Computed values

compound & space group & case & method & remark & result \\
\hline
adsorbed HfCl$_{4}$ on the clean (001) face of tetragonal W$_{2}$N (isostructural with β-Mo$_{2}$N) & - & molecular adsorption, coverage 0.68 nm⁻² & rev-vdW-DF2 & the surface is metastable, as it has a lower form & shortest bond from adsorbate Hf to surface W 2.92 Å \\
single Re atom adsorbed on Re(0001) & - & - & transition-state theory on RPBE with r2SCAN+rVV10's prefactor & the same calculation in r2SCAN+rVV10 missed its lab check on barriers & rate per path of hopping in the easiest direction (25 °C) 13000 s⁻¹; rate per path of hopping in the easiest direction (100 °C) 590000 s⁻¹; rate per path of hopping in the easiest direction (250 °C) 4.7e+07 s⁻¹; rate per path of hopping in the easiest direction (400 °C) 5.3e+08 s⁻¹ \\
Ca2Hg & Pnma & r2SCAN structure, axes b < a < c & LAK & - & product ρλ of resistivity and mean free path (constant mean free path, along a) 30.3 ×10⁻¹⁶ Ω m²; product ρλ of resistivity and mean free path (constant mean free path, along b) 14.3 ×10⁻¹⁶ Ω m²; product ρλ of resistivity and mean free path (constant mean free path, along c) 29.9 ×10⁻¹⁶ Ω m²; product ρλ of resistivity and mean free path (constant mean free path, from the conductivity's mean over directions) 22.0 ×10⁻¹⁶ Ω m² \\
the gas-phase silylation Ti(N(CH3)2)2Cl2 + SiH4 → Ti(N(CH3)2)2(SiH3)Cl + HCl & - & - & transition-state theory with Eckart tunneling on PW6B95-D3(BJ)//ωB97X-D3(BJ) & not checked against measurements & log10 of the rate constant in cm³ molecule⁻¹ s⁻¹ (100 °C, high-pressure limit) -40.0; log10 of the rate constant in cm³ molecule⁻¹ s⁻¹ (200 °C, high-pressure limit) -34.4; log10 of the rate constant in cm³ molecule⁻¹ s⁻¹ (300 °C, high-pressure limit) -30.7; log10 of the rate constant in cm³ molecule⁻¹ s⁻¹ (400 °C, high-pressure limit) -28.1 \\